First-principles data

Compound & Case & Method & Remark & Segregation energy relative to the equivalent site in bulk TiSi$_{2}$ (negative if bound), most stable site [eV] \\
\hline
Ni on Ti sites of the (131) twin boundary in the C54 polymorph of TiSi$_{2}$ & 1.37 solute atoms per nm², with a the shortest axis and c the longest & r2SCAN & not checked against measurements & -0.79 \\